Task: estimate the DFT (r2SCAN) result for a vacancy of Si in beta-Si3N4 in P63/m (charge -4, atom: N with 2 Si at 1.58 to 1.59 Å, 1.6 Å from the defect).
Answer: ground-state partial charge on nitrogen from Bader analysis -2.22 e and N Bader charge variation ΔQ with respect to the perfect lattice 0.09 e